DFT results

amorphous form of InGaZnO4, Ga atom (bonded to 4 O; 3.38 Å from the defect) at an O vacancy holding one H (charge +1; as H on metal; the missing O was bonded to 2 Ga and 1 Zn; nearest metals Zn at 2.2 Å, Ga at 2.2 Å, Ga at 2.4 Å, Zn at 2.8 Å and Ga at 3.2 Å) by HSE06 on r2SCAN geometries (remark: such values missed their lab check; a learned potential made the glass) → nuclear quadrupole coupling constant C_Q of ⁷¹Ga -16.3 MHz